DFT results

According to r²SCAN, Cl on O's site in amorphous InGaZnO4 (charge +1, as a chloride ion, with Cl bonded to In at 2.55 Å, In at 2.57 Å, In at 2.72 Å) (remark: a learned potential made the glass) has a highest harmonic wavenumber of the defect's atoms, with the host held of 268 cm-1 and a Bader charge of that Cl of -0.64 e.